Relaxed structures from a DFT study of interstitial H near the interface of HfSiO4 on Si(001)

They can include metastable forms and reference structures, such as a clean host or a free molecule. Learned potentials proposed many of the starting structures, and made any amorphous part.

A periodic cell (H5Hf19O88Si123, net moment 1 μB), relaxed in r2SCAN:
235
Lattice="10.8885 0 0 0 10.8885 0 -1.2979 0.0441 32.6726" pbc="T T T"
O 9.244 1.424 0.127
O 1.226 3.942 0.057
O 3.593 6.805 0.068
Si 0.261 5.221 0.45
Si 4.83 5.766 0.431
Si 5.631 10.245 0.439
Si 8.108 2.498 0.627
Si 7.438 8.653 0.611
Si 10.35 0.347 0.679
Si 2.296 2.883 0.739
Si 2.555 7.919 0.718
Si 9.338 4.18 1.723
Si 6.485 1.237 1.761
Si 6.459 6.872 1.774
Si 3.846 9.524 1.845
Si 3.857 4.144 1.907
Si 9.195 9.568 1.875
Si 1.047 1.412 2.025
Si 1.11 6.723 2.057
Si 7.894 5.493 3.07
Si 5.203 2.677 3.157
Si 10.563 8.171 3.217
Si 2.465 10.884 3.212
Si 7.86 0.022 3.274
Si 10.596 2.847 3.277
Si 5.127 8.137 3.267
Si 2.512 5.423 3.383
Si 6.586 4.09 4.489
Si 3.809 1.364 4.57
Si 9.251 1.415 4.586
Si 9.198 6.811 4.557
Si 1.088 9.521 4.561
Si 6.512 9.506 4.605
Si 1.093 4.094 4.687
Si 3.832 6.818 4.698
Si 10.624 0.028 5.913
Si 7.936 2.789 5.926
Si 5.225 5.416 5.947
Si 5.132 10.855 5.932
Si 2.459 2.703 5.987
Si 10.586 5.491 5.954
Si 2.424 8.191 5.979
Si 7.871 8.157 5.961
H 5.444 2.461 6.338
Si 6.427 1.491 7.205
Si 1.074 1.36 7.336
Si 3.813 4.106 7.319
Si 9.255 4.127 7.34
Si 6.527 6.801 7.346
Si 1.038 6.855 7.321
Si 3.78 9.546 7.349
Si 9.235 9.569 7.271
Si 7.862 0.033 8.625
Si 2.422 5.486 8.638
Si 2.429 0.02 8.717
Si -0.283 2.744 8.688
Si 5.143 2.782 8.726
Si 7.887 5.462 8.721
Si -0.311 8.222 8.667
Si 5.147 8.174 8.694
Si 9.196 1.383 10.015
Si 1.098 4.123 10.024
Si 3.759 6.822 10.046
Si 9.244 6.861 10.046
Si 6.529 9.563 10.024
Si 3.809 1.398 10.054
Si 6.511 4.111 10.092
Si 1.053 9.536 10.058
Si 5.177 0.038 11.392
Si 7.845 2.707 11.428
Si 2.479 2.791 11.394
Si -0.262 5.496 11.373
Si 5.127 5.486 11.419
Si 2.41 8.174 11.434
Si 7.877 8.203 11.418
Si -0.334 10.903 11.372
Si 1.085 1.388 12.632
Si 9.239 4.126 12.668
Si 3.819 9.563 12.725
Si 3.82 4.129 12.835
Si 1.059 6.812 12.828
Si 6.483 6.848 12.769
Si 9.22 9.567 12.801
Si 6.479 1.361 12.852
Si -0.241 2.767 13.937
Si 2.427 0.05 14.006
Si 7.842 5.412 14.044
Si 5.143 2.752 14.246
Si 2.458 5.483 14.211
Si -0.332 8.183 14.168
Si 5.157 8.256 14.151
Si 7.84 10.872 14.217
Si 9.307 1.458 15.301
Si 1.045 4.044 15.427
Si 9.077 6.831 15.436
Si 1.141 9.573 15.407
Si 3.655 1.386 15.51
Si 6.594 4.083 15.579
Si 3.847 6.878 15.557
Si 6.513 9.504 15.695
Si -0.139 0.204 16.613
Si -0.51 5.311 16.59
Si 5.615 5.882 16.722
Si 8.348 2.976 16.802
Si 2.726 8.534 16.829
Si 4.886 10.798 16.83
Si 2.004 2.452 16.895
Si 7.312 7.551 16.895
O 9.35 4.212 17.258
O 0.888 1.282 17.383
O 3.839 9.646 17.531
H 9.969 10.343 17.629
O 0.311 6.192 17.677
O 5.343 0.828 18.116
O 8.192 2.049 18.106
H 5.244 5.524 18.113
O 2.06 8.216 18.291
O 2.369 2.988 18.377
O 7.619 7.542 18.508
Hf 0.567 7.172 19.32
O 3.135 0.646 19.625
Si 4.768 1.003 19.613
O -0.328 0.456 19.843
O 9.897 8.569 19.778
Hf 3.18 9.419 19.898
Hf 8.823 1.727 19.963
Hf 1.501 2.1 19.984
O 9.798 5.889 20.013
O 4.14 7.735 20.094
O 5.075 2.45 20.238
O -0.131 3.265 20.15
O 7.496 0.389 20.305
O 4.319 5.048 20.255
O 1.931 6.254 20.328
O 1.255 9.219 20.35
Hf 8.227 7.293 20.373
O 8.307 3.642 20.455
Si -0.245 9.847 20.515
O 5.187 10.539 20.476
Si 9.698 4.392 20.727
Si 3.502 6.372 20.74
Si 4.226 3.622 21.015
O 2.685 3.172 21.098
O 7.584 8.991 21.279
Si 6.607 10.365 21.446
O 7.03 6.227 21.662
O 1.373 0.951 21.892
O 9.321 1.665 22.11
O 3.156 9.762 22.057
O -0.642 9.908 22.077
O 9.945 4.734 22.302
O 3.607 6.572 22.32
O 9.28 7.363 22.355
O 4.887 3.883 22.506
O 5.722 9.247 22.612
Si 2.654 0.298 22.719
O 6.901 0.572 22.658
O 3.825 1.354 22.919
Si 8.008 1.671 23.127
Si 9.646 6.037 23.229
Hf 7.331 8.006 23.204
Hf -0.194 0.399 23.321
Hf 6.536 5.042 23.333
Hf 4.117 8.194 23.329
O 7.323 3.112 23.375
O 5.722 6.967 23.907
O 2.067 7.994 24.025
O 8.234 5.902 24.061
O 1.842 10.903 24.108
Hf 4.565 2.678 24.203
O 0.027 6.187 24.193
O 8.894 0.998 24.356
O 7.827 9.144 24.668
Si 1.332 6.818 24.886
O 5.663 1.296 25.02
O -0.243 10.021 24.959
O 5.61 4.381 25.171
O 2.431 5.661 25.211
O 3.967 9.212 25.167
O 3 3.109 25.329
Hf 1.739 9.431 25.729
Hf 8.854 10.323 25.801
Si 2.518 4.386 26.207
O 0.959 7.677 26.208
Si 5.902 1.092 26.584
Si 4.527 9.26 26.692
O 7.442 0.687 26.92
O 1.058 4.273 26.932
O -1.058 1.175 26.952
O 5.648 8.151 27.062
O 5.068 10.717 27.092
Hf 5.703 4.418 27.214
O 1.2 10.623 27.225
O 5.609 2.489 27.305
O 3.579 4.609 27.445
O 8.974 9.171 27.406
O 3.157 9.096 27.524
O 7.622 4.708 27.733
Si 0.204 0.773 27.822
O 1.129 2.013 28.395
O 5.186 6.136 28.646
Si 5.797 7.644 28.622
Hf 8.403 1.096 28.681
Hf 0.595 4.091 28.779
O 9.564 3.203 28.889
Si 8.469 8.888 28.906
Si 8.642 4.596 28.985
O 7.382 7.674 28.998
O 3.538 0.843 29.056
O -0.927 5.608 29.055
O -0.594 0.3 29.187
O 5.246 3.802 29.544
O 7.835 10.264 29.467
Si 2.311 1.692 29.574
O 1.616 5.713 29.637
O 4.904 8.562 29.586
Hf 3.675 5.04 29.697
Hf 3.347 9.775 29.662
O 7.168 2.072 29.786
O -1.088 8.506 29.82
O 2.406 3.305 29.891
O 1.616 8.769 29.922
O 7.718 4.551 30.328
Si 6.544 3.398 30.43
Hf 0.175 7.012 30.393
O 1.578 0.664 30.604
Hf 0.197 10.095 30.738
O 3.977 5.377 31.586
O 3.85 10.262 31.56
O -0.95 6.095 31.718
H 6.569 8.298 31.914
O 6.11 3.191 31.965
O -1.043 10.783 32.041
O 0.405 8.418 32.056
H 1.709 2.228 32.322

A periodic cell (H5Hf19O88Si123, net moment 1 μB), relaxed in r2SCAN:
235
Lattice="10.8885 0 0 0 10.8885 0 -1.2979 0.0441 32.6726" pbc="T T T"
O 9.251 1.444 0.144
O 1.208 3.95 0.068
O 3.597 6.83 0.073
Si 4.83 5.787 0.436
Si 5.632 10.26 0.447
Si 0.256 5.238 0.459
Si 8.109 2.515 0.635
Si 7.438 8.665 0.624
Si 10.356 0.362 0.691
Si 2.285 2.897 0.749
Si 2.555 7.939 0.727
Si 9.333 4.197 1.734
Si 6.486 1.253 1.768
Si 6.457 6.887 1.793
Si 3.85 4.164 1.903
Si 3.848 9.544 1.855
Si 9.197 9.583 1.881
Si 1.048 1.425 2.048
Si 1.109 6.741 2.063
Si 7.893 5.503 3.09
Si 2.474 0.01 3.235
Si 5.193 2.699 3.153
Si 10.565 8.19 3.225
Si 7.865 0.041 3.279
Si 10.586 2.86 3.291
Si 5.131 8.164 3.281
Si 2.511 5.44 3.386
Si 6.568 4.099 4.498
Si 3.811 1.397 4.583
Si 9.231 1.44 4.606
Si 9.197 6.831 4.566
Si 1.089 9.54 4.577
Si 6.516 9.54 4.619
Si 1.084 4.115 4.689
Si 3.834 6.833 4.697
Si 10.618 0.049 5.925
Si 5.227 5.439 5.944
Si 5.169 0.04 5.952
Si 2.445 2.723 5.989
Si 7.883 2.787 5.954
Si 10.577 5.502 5.96
Si 2.425 8.193 5.98
Si 7.87 8.177 5.967
H 2.583 10.81 6.932
Si 6.528 1.409 7.302
Si 3.823 4.112 7.3
Si 9.229 4.143 7.336
Si 1.054 6.844 7.323
Si 6.537 6.809 7.35
Si 3.793 9.575 7.316
Si 9.25 9.568 7.281
Si 1.048 1.401 7.352
Si 7.885 0.03 8.642
Si 2.443 5.479 8.641
Si 2.413 0.05 8.729
Si -0.316 2.783 8.694
Si 5.18 2.768 8.662
Si 7.889 5.475 8.721
Si -0.298 8.211 8.662
Si 5.171 8.172 8.699
Si 3.84 1.422 10.03
Si 9.207 1.389 10.029
Si 1.1 4.133 10.023
Si 3.773 6.824 10.043
Si 9.252 6.863 10.05
Si 6.547 9.559 10.032
Si 6.512 4.108 10.069
Si 1.054 9.525 10.059
Si -0.321 0.024 11.372
Si 5.186 0.043 11.379
Si 7.845 2.713 11.424
Si 2.488 2.795 11.378
Si -0.253 5.504 11.375
Si 5.14 5.483 11.409
Si 2.424 8.175 11.429
Si 7.887 8.203 11.424
Si 1.104 1.391 12.627
Si 9.246 4.129 12.664
Si 3.829 9.57 12.717
Si 6.482 1.367 12.847
Si 3.827 4.133 12.826
Si 1.068 6.82 12.827
Si 6.493 6.844 12.768
Si 9.232 9.572 12.801
Si -0.229 2.769 13.928
Si 2.439 0.054 14.003
Si 7.853 5.413 14.046
Si 5.167 8.26 14.143
Si 5.148 2.757 14.243
Si 2.467 5.488 14.206
Si -0.322 8.19 14.168
Si 7.847 10.878 14.211
Si 9.316 1.463 15.294
Si 1.053 4.05 15.421
Si 9.086 6.837 15.435
Si 1.151 9.58 15.406
Si 3.663 1.391 15.509
Si 6.601 4.086 15.578
Si 3.855 6.885 15.552
Si 6.52 9.509 15.689
Si -0.132 0.209 16.61
Si -0.5 5.316 16.587
Si 5.622 5.888 16.717
Si 8.357 2.98 16.797
Si 2.734 8.54 16.827
Si 4.895 10.803 16.829
Si 2.009 2.458 16.892
Si 7.32 7.557 16.892
O 9.359 4.217 17.252
O 0.894 1.289 17.379
O 3.848 9.652 17.53
H 9.976 10.348 17.625
O 0.321 6.193 17.677
O 5.352 0.832 18.115
O 8.204 2.053 18.102
H 5.247 5.534 18.108
O 2.067 8.223 18.289
O 2.373 2.995 18.375
O 7.624 7.55 18.506
Hf 0.574 7.179 19.318
O 3.143 0.654 19.623
Si 4.775 1.011 19.611
O -0.321 0.463 19.842
O 9.904 8.576 19.778
Hf 3.187 9.427 19.898
Hf 8.831 1.734 19.96
Hf 1.508 2.109 19.983
O 9.803 5.897 20.012
O 4.147 7.743 20.092
O 5.083 2.458 20.237
O -0.124 3.273 20.151
O 7.502 0.398 20.306
O 4.326 5.057 20.256
O 1.938 6.263 20.328
O 1.262 9.226 20.349
Hf 8.233 7.302 20.372
O 8.313 3.649 20.452
Si -0.238 9.855 20.514
O 5.193 10.548 20.477
Si 9.704 4.4 20.725
Si 3.509 6.381 20.739
Si 4.233 3.63 21.014
O 2.692 3.18 21.097
O 7.59 9 21.279
Si 6.613 10.375 21.447
O 7.036 6.236 21.662
O 1.379 0.959 21.892
O 9.328 1.673 22.11
O 3.163 9.771 22.058
O -0.635 9.916 22.076
O 9.949 4.742 22.301
O 3.614 6.584 22.32
O 9.286 7.372 22.354
O 4.894 3.891 22.506
O 5.729 9.257 22.614
Si 2.66 0.306 22.719
O 6.907 0.583 22.658
O 3.829 1.363 22.924
Si 8.014 1.681 23.126
Si 9.653 6.046 23.228
Hf 7.338 8.015 23.203
Hf -0.188 0.407 23.32
Hf 6.544 5.051 23.333
Hf 4.124 8.204 23.331
O 7.332 3.123 23.373
O 5.729 6.977 23.908
O 2.073 8.004 24.026
O 8.241 5.911 24.062
O 1.846 10.911 24.108
Hf 4.568 2.691 24.204
O 0.036 6.194 24.19
O 8.899 1.007 24.357
O 7.835 9.153 24.668
Si 1.338 6.828 24.887
O 5.675 1.315 25.021
O -0.238 10.032 24.961
O 5.617 4.393 25.173
O 2.438 5.673 25.214
O 3.969 9.22 25.172
O 3.006 3.122 25.334
Hf 1.742 9.442 25.73
Hf 8.859 10.333 25.803
Si 2.524 4.399 26.212
O 0.962 7.688 26.208
Si 5.908 1.107 26.585
Si 4.528 9.276 26.697
O 7.445 0.693 26.925
O 1.065 4.288 26.938
O -1.054 1.188 26.954
O 5.655 8.173 27.069
O 5.062 10.738 27.088
Hf 5.709 4.432 27.216
O 1.206 10.639 27.223
O 5.619 2.504 27.309
O 3.585 4.621 27.449
O 8.981 9.182 27.41
O 3.161 9.108 27.531
O 7.627 4.724 27.739
Si 0.21 0.788 27.823
O 1.135 2.026 28.399
O 5.189 6.153 28.649
Si 5.803 7.66 28.627
Hf 8.409 1.109 28.684
Hf 0.601 4.106 28.785
O 9.57 3.217 28.892
Si 8.475 8.901 28.91
Si 8.648 4.611 28.99
O 7.387 7.687 29.003
O 3.542 0.855 29.063
O -0.921 5.622 29.062
O -0.587 0.313 29.189
O 7.842 10.277 29.471
Si 2.315 1.706 29.58
O 5.252 3.817 29.55
O 1.622 5.728 29.644
O 4.91 8.577 29.593
Hf 3.681 5.056 29.703
Hf 3.351 9.788 29.669
O 7.175 2.085 29.79
O -1.083 8.519 29.826
O 2.411 3.319 29.897
O 1.619 8.783 29.931
O 7.725 4.564 30.333
Si 6.55 3.412 30.434
Hf 0.181 7.028 30.402
O 1.581 0.679 30.611
Hf 0.199 10.112 30.744
O 3.981 5.399 31.592
O 3.853 10.273 31.568
O -0.945 6.111 31.726
H 6.565 8.305 31.927
O 6.116 3.204 31.969
O -1.038 10.807 32.047
O 0.405 8.438 32.065
H 1.69 2.236 32.331

A periodic cell (H5Hf19O88Si123, charge +1), relaxed in r2SCAN:
235
Lattice="10.8885 0 0 0 10.8885 0 -1.2979 0.0441 32.6726" pbc="T T T"
O 9.238 1.424 0.134
O 1.196 3.928 0.05
O 3.593 6.813 0.072
Si 0.247 5.22 0.429
Si 4.826 5.768 0.416
Si 5.618 10.24 0.42
Si 8.098 2.5 0.615
Si 7.425 8.644 0.597
Si 10.344 0.342 0.671
Si 2.274 2.874 0.723
Si 2.544 7.922 0.706
Si 6.468 1.234 1.736
Si 9.325 4.181 1.711
Si 6.449 6.87 1.775
Si 3.838 9.525 1.834
Si 3.841 4.141 1.876
Si 9.18 9.561 1.857
Si 1.035 1.409 2.026
Si 1.097 6.718 2.038
Si 5.188 2.682 3.126
Si 7.885 5.485 3.068
Si 7.836 0.016 3.245
Si 10.547 8.161 3.195
Si 2.461 10.879 3.205
Si 10.573 2.842 3.266
Si 5.118 8.146 3.258
Si 2.497 5.412 3.356
Si 3.801 1.381 4.547
Si 6.557 4.083 4.478
Si 9.185 6.811 4.548
Si 1.07 9.516 4.535
Si 9.198 1.422 4.557
Si 6.492 9.525 4.599
Si 1.073 4.094 4.666
Si 3.817 6.809 4.662
Si 5.143 0.032 5.932
Si 10.569 0.013 5.858
Si 7.875 2.767 5.933
Si 5.212 5.424 5.923
Si 10.57 5.48 5.941
Si 2.405 8.168 5.942
Si 7.851 8.159 5.945
Si 2.446 2.701 5.958
Si 1.007 1.366 7.26
Si 6.527 1.382 7.282
Si 3.806 4.101 7.282
Si 9.239 4.108 7.322
Si 1.045 6.823 7.304
Si 6.524 6.793 7.335
Si 3.816 9.508 7.281
Si 9.234 9.544 7.26
Si 2.196 10.666 8.49
Si 7.887 0.015 8.631
Si 5.223 2.799 8.622
Si 2.441 5.47 8.632
Si -0.331 8.168 8.64
Si -0.29 2.735 8.685
Si 7.894 5.457 8.707
Si 5.154 8.167 8.693
H 2.967 0.771 9.469
Si 9.21 1.37 10.022
Si 1.11 4.116 10.012
Si 3.77 6.811 10.041
Si 6.551 9.546 10.021
Si 6.53 4.113 10.083
Si 9.24 6.837 10.052
Si 0.995 9.457 10.083
Si 4.062 1.633 10.248
Si -0.323 0.017 11.379
Si 7.861 2.704 11.427
Si -0.248 5.487 11.371
Si 5.146 5.486 11.417
Si 2.428 8.156 11.436
Si 7.89 8.195 11.424
Si 5.242 10.901 11.439
Si 2.489 2.855 11.457
Si 1.116 1.375 12.636
Si 9.255 4.121 12.669
Si 3.821 9.561 12.733
Si 1.07 6.804 12.834
Si 6.5 6.842 12.776
Si 9.235 9.563 12.808
Si 6.52 1.37 12.884
Si 3.849 4.171 12.881
Si -0.219 2.761 13.931
Si 2.445 0.049 14.023
Si 7.859 5.406 14.051
Si 2.468 5.502 14.243
Si -0.319 8.177 14.169
Si 5.172 8.252 14.154
Si 7.869 10.867 14.237
Si 5.162 2.757 14.263
Si 9.333 1.46 15.306
Si 1.057 4.04 15.432
Si 9.091 6.828 15.439
Si 1.152 9.565 15.408
Si 3.675 1.391 15.519
Si 6.614 4.085 15.593
Si 3.861 6.891 15.577
Si 6.527 9.503 15.698
Si -0.125 0.196 16.616
Si -0.494 5.313 16.598
Si 5.628 5.883 16.73
Si 8.369 2.975 16.81
Si 2.737 8.544 16.843
Si 4.904 10.8 16.837
Si 2.016 2.449 16.904
Si 7.327 7.551 16.899
O 9.364 4.215 17.261
O 0.912 1.269 17.369
O 3.853 9.653 17.519
H 9.979 10.336 17.627
O 0.332 6.201 17.67
O 5.359 0.829 18.118
O 8.212 2.035 18.099
H 5.254 5.524 18.119
O 2.059 8.235 18.294
O 2.374 2.99 18.38
O 7.632 7.546 18.505
Hf 0.575 7.177 19.327
O 3.145 0.65 19.621
Si 4.778 1.007 19.616
O -0.317 0.454 19.842
O 9.904 8.572 19.778
Hf 3.187 9.429 19.934
Hf 8.834 1.722 19.97
Hf 1.514 2.108 20.005
O 9.809 5.891 20.006
O 4.15 7.741 20.077
O 5.085 2.455 20.234
O -0.119 3.268 20.151
O 4.334 5.054 20.248
O 7.499 0.391 20.305
O 1.945 6.256 20.319
O 8.317 3.642 20.439
Hf 8.236 7.295 20.38
O 1.259 9.21 20.366
Si -0.24 9.847 20.521
O 5.191 10.543 20.481
Si 9.705 4.394 20.721
Si 3.517 6.378 20.731
Si 4.242 3.631 21.014
O 2.699 3.184 21.103
O 7.592 8.993 21.28
Si 6.613 10.367 21.451
O 7.039 6.229 21.66
O 1.383 0.955 21.893
O 9.326 1.668 22.108
O 3.163 9.768 22.066
O -0.64 9.915 22.081
O 9.943 4.735 22.297
O 3.62 6.583 22.31
O 9.29 7.365 22.348
O 4.901 3.89 22.504
O 5.728 9.248 22.613
Si 2.661 0.305 22.728
O 6.907 0.576 22.659
O 3.833 1.36 22.916
Si 8.014 1.675 23.127
Si 9.655 6.039 23.226
Hf 7.341 8.008 23.206
Hf -0.189 0.403 23.327
Hf 6.549 5.043 23.335
Hf 4.13 8.191 23.339
O 7.335 3.118 23.373
O 5.732 6.969 23.911
O 2.077 7.998 24.025
O 8.244 5.912 24.06
O 1.845 10.912 24.113
Hf 4.567 2.686 24.201
O 0.042 6.185 24.181
O 8.901 1.002 24.355
O 7.83 9.151 24.665
Si 1.34 6.82 24.883
O 5.669 1.307 25.017
O -0.239 10.025 24.961
O 5.615 4.386 25.167
O 2.442 5.667 25.21
O 3.968 9.221 25.168
O 3.003 3.112 25.327
Hf 1.737 9.433 25.729
Hf 8.856 10.327 25.801
Si 2.52 4.389 26.203
O 0.96 7.678 26.204
Si 5.904 1.101 26.58
Si 4.53 9.271 26.691
O 7.441 0.686 26.917
O -1.059 1.178 26.947
O 1.058 4.278 26.924
O 5.653 8.166 27.064
O 5.059 10.732 27.088
Hf 5.706 4.426 27.208
O 1.196 10.615 27.236
O 5.619 2.498 27.304
O 3.578 4.608 27.445
O 8.971 9.173 27.405
O 3.161 9.097 27.524
O 7.621 4.72 27.73
Si 0.203 0.776 27.818
O 1.13 2.016 28.387
O 5.181 6.144 28.639
Si 5.795 7.651 28.621
Hf 8.399 1.103 28.676
Hf 0.594 4.093 28.769
O 9.563 3.212 28.883
Si 8.462 8.895 28.903
Si 8.642 4.605 28.98
O -0.927 5.617 29.048
O 7.377 7.679 29.004
O 3.538 0.844 29.054
O -0.599 0.311 29.186
O 5.245 3.809 29.541
O 7.832 10.272 29.466
Si 2.31 1.696 29.567
O 1.615 5.717 29.63
O 4.898 8.566 29.588
Hf 3.337 9.774 29.64
Hf 3.674 5.044 29.682
O 7.17 2.077 29.79
O -1.094 8.513 29.816
O 2.403 3.308 29.889
O 1.603 8.765 29.913
O 7.72 4.559 30.326
Si 6.544 3.407 30.422
Hf 0.171 7.016 30.37
O 1.575 0.664 30.595
Hf 0.192 10.098 30.724
O 3.978 5.386 31.578
O 3.833 10.255 31.551
O -0.953 6.098 31.707
H 6.554 8.279 31.904
O 6.107 3.201 31.96
O 0.399 8.421 32.05
O -1.042 10.785 32.04
H 1.678 2.206 32.31

A periodic cell (H5Hf19O88Si123, charge +1), relaxed in r2SCAN:
235
Lattice="10.8885 0 0 0 10.8885 0 -1.2979 0.0441 32.6726" pbc="T T T"
O 9.278 1.447 0.13
O 1.224 3.946 0.062
O 3.624 6.837 0.08
Si 0.27 5.236 0.435
Si 4.853 5.787 0.415
Si 5.642 10.253 0.419
Si 8.132 2.514 0.61
Si 7.452 8.661 0.605
Si 10.369 0.354 0.677
Si 2.303 2.893 0.731
Si 2.569 7.942 0.705
Si 6.514 1.243 1.73
Si 9.347 4.198 1.714
Si 6.473 6.886 1.781
Si 3.861 9.544 1.838
Si 3.868 4.165 1.881
Si 9.202 9.58 1.873
Si 1.061 1.424 2.027
Si 1.121 6.742 2.041
Si 5.247 2.711 3.099
Si 7.914 5.507 3.074
Si 2.48 0.01 3.21
Si 10.574 8.183 3.209
Si 7.862 0.032 3.267
Si 10.585 2.844 3.264
Si 5.14 8.166 3.264
Si 2.532 5.45 3.361
Si 3.883 1.382 4.505
Si 6.591 4.105 4.482
Si 9.22 1.442 4.586
Si 1.045 4.15 4.644
Si 9.205 6.834 4.561
Si 1.107 9.526 4.556
Si 6.504 9.545 4.617
Si 3.84 6.847 4.686
Si 2.672 2.944 5.762
Si 5.27 5.478 5.922
Si 10.583 10.891 5.873
Si 5.154 0.036 5.968
Si 7.881 2.778 5.95
Si 10.574 5.511 5.977
Si 2.433 8.2 5.985
Si 7.872 8.182 5.959
H 2.043 1.965 6.851
Si 6.527 1.401 7.303
Si 9.232 4.123 7.333
Si 3.899 4.176 7.32
Si 1.061 6.85 7.327
Si 9.245 9.55 7.297
Si 3.785 9.566 7.343
Si 6.553 6.827 7.36
Si 0.859 1.15 7.543
Si 2.443 5.48 8.647
Si 7.877 0.019 8.651
Si 5.176 2.743 8.673
Si -0.334 2.768 8.744
Si 7.888 5.459 8.732
Si -0.296 8.197 8.682
Si 5.151 8.187 8.698
Si 2.434 10.838 8.797
Si 3.816 1.408 10.046
Si 1.12 4.115 10.038
Si 6.538 9.55 10.045
Si 9.187 1.36 10.066
Si 6.504 4.091 10.08
Si 3.773 6.82 10.057
Si 9.25 6.847 10.061
Si 1.043 9.482 10.119
Si 5.179 0.036 11.394
Si 7.831 2.701 11.448
Si 2.491 2.78 11.408
Si -0.253 5.486 11.383
Si 5.138 5.47 11.42
Si 7.882 8.189 11.434
Si -0.327 10.889 11.407
Si 2.421 8.141 11.471
Si 1.099 1.377 12.649
Si 9.243 4.113 12.675
Si 3.828 9.556 12.736
Si 3.828 4.123 12.845
Si 6.49 6.83 12.779
Si 9.221 9.552 12.823
Si 6.473 1.351 12.868
Si 1.063 6.787 12.854
Si -0.236 2.755 13.944
Si 2.436 0.039 14.02
Si 7.85 5.4 14.056
Si 2.465 5.466 14.231
Si -0.328 8.167 14.182
Si 5.166 8.243 14.157
Si 7.839 10.861 14.228
Si 5.145 2.745 14.26
Si 9.309 1.447 15.305
Si 1.047 4.03 15.438
Si 9.081 6.819 15.448
Si 1.145 9.559 15.413
Si 3.66 1.379 15.521
Si 6.6 4.074 15.59
Si 3.851 6.871 15.567
Si 6.517 9.493 15.702
Si -0.141 0.187 16.616
Si -0.503 5.303 16.602
Si 5.619 5.874 16.729
Si 8.354 2.966 16.811
Si 2.729 8.528 16.84
Si 4.892 10.789 16.838
Si 2.003 2.437 16.903
Si 7.316 7.543 16.904
O 9.355 4.202 17.261
O 0.891 1.264 17.371
O 3.845 9.639 17.524
H 9.967 10.325 17.628
O 0.321 6.187 17.68
O 5.351 0.818 18.119
O 8.197 2.034 18.106
H 5.243 5.513 18.118
O 2.058 8.216 18.295
O 2.365 2.978 18.38
O 7.623 7.539 18.511
Hf 0.571 7.168 19.33
O 3.141 0.643 19.625
Si 4.773 1 19.617
O -0.323 0.451 19.846
O 9.9 8.566 19.781
Hf 3.184 9.42 19.923
Hf 8.828 1.721 19.97
Hf 1.508 2.101 20.004
O 9.803 5.886 20.014
O 4.146 7.734 20.086
O 5.081 2.449 20.233
O -0.124 3.263 20.155
O 7.497 0.387 20.31
O 4.328 5.048 20.251
O 1.938 6.251 20.33
Hf 8.233 7.292 20.381
O 1.257 9.21 20.36
O 8.312 3.638 20.451
Si -0.242 9.844 20.521
O 5.189 10.537 20.483
Si 9.702 4.389 20.729
Si 3.511 6.372 20.737
Si 4.237 3.624 21.012
O 2.695 3.176 21.104
O 7.589 8.989 21.285
Si 6.611 10.363 21.453
O 7.036 6.226 21.664
O 1.38 0.949 21.896
O 9.324 1.664 22.113
O 3.16 9.76 22.065
O -0.639 9.909 22.083
O 9.945 4.731 22.304
O 3.618 6.574 22.317
O 9.288 7.361 22.355
O 4.899 3.884 22.502
O 5.726 9.244 22.617
Si 2.66 0.297 22.726
O 6.905 0.571 22.664
O 3.833 1.351 22.919
Si 8.011 1.671 23.13
Si 9.654 6.036 23.232
Hf 7.339 8.004 23.209
Hf -0.19 0.4 23.324
Hf 6.547 5.041 23.331
Hf 4.127 8.187 23.337
O 7.329 3.112 23.377
O 5.73 6.965 23.913
O 2.073 7.997 24.026
O 8.241 5.905 24.064
O 1.846 10.907 24.113
Hf 4.573 2.68 24.196
O 0.039 6.183 24.191
O 8.899 0.998 24.359
O 7.83 9.143 24.673
Si 1.34 6.818 24.886
O 5.675 1.306 25.021
O -0.237 10.022 24.964
O 5.617 4.385 25.169
O 2.446 5.668 25.211
O 3.967 9.215 25.173
O 3.012 3.112 25.329
Hf 1.736 9.433 25.727
Hf 8.857 10.324 25.8
Si 2.53 4.39 26.202
O 0.966 7.676 26.21
Si 5.91 1.101 26.583
Si 4.534 9.272 26.692
O 7.446 0.682 26.922
O -1.052 1.182 26.949
O 1.069 4.28 26.926
O 5.662 8.172 27.068
O 5.06 10.735 27.09
Hf 5.716 4.426 27.202
O 1.206 10.619 27.237
O 5.632 2.499 27.311
O 3.588 4.61 27.447
O 8.981 9.179 27.411
O 3.17 9.097 27.535
O 7.632 4.725 27.727
Si 0.211 0.78 27.817
O 1.139 2.019 28.39
O 5.193 6.146 28.639
Si 5.806 7.654 28.623
Hf 8.409 1.106 28.675
Hf 0.605 4.098 28.77
O 9.575 3.22 28.881
Si 8.471 8.9 28.908
Si 8.653 4.613 28.975
O -0.915 5.625 29.05
O 7.387 7.684 29.009
O 3.546 0.847 29.058
O -0.589 0.317 29.188
O 5.254 3.811 29.548
O 7.843 10.277 29.474
Si 2.318 1.701 29.57
O 1.627 5.722 29.632
O 4.91 8.565 29.595
Hf 3.351 9.775 29.637
Hf 3.687 5.049 29.68
O 7.186 2.084 29.795
O -1.084 8.519 29.821
O 2.413 3.313 29.891
O 1.615 8.772 29.915
O 7.732 4.569 30.323
Si 6.559 3.415 30.421
Hf 0.183 7.023 30.367
O 1.583 0.676 30.604
Hf 0.205 10.105 30.723
O 3.995 5.397 31.578
O 3.852 10.265 31.553
O -0.937 6.109 31.713
H 6.588 8.296 31.915
O 6.13 3.215 31.963
O 0.418 8.428 32.05
O -1.02 10.782 32.053
H 1.71 2.224 32.321
